underdense amorphous InGaZnO4 of density 5.24 g/cm³, Ga atom (neighbours O at 1.84, 1.86 and 1.96 Å; H at 1.57 Å; nearest metal In at 2.76 Å; 1.57 Å from the defect) at interstitial H (charge -1; as H on metal; nearest metals Ga at 1.6 Å, Ga at 2.5 Å, In at 2.7 Å, Ga at 3.2 Å and Ga at 3.8 Å) | HSE06 on r2SCAN geometries (remark: such values missed their lab check; a learned potential made the glass; usually not the lowest form at this charge) | quadrupole coupling C_Q of ⁷¹Ga: 26.6 MHz | field-gradient asymmetry η: 0.32